Within r2SCAN+D3(BJ), a sheet of UNI in P4/nmm (2 layers) is found to have a cleavage energy of 0.32 J/m^2.
Within PET-OMAD-S (machine-learned potential), Ta3NbS8 in Immm (remark: doubtful: the cell and its end members may not have kept one structure) is found to have a mixing enthalpy with respect to P42/mnm NbS2 and P42/mnm TaS2 of -3.057 meV atom⁻¹.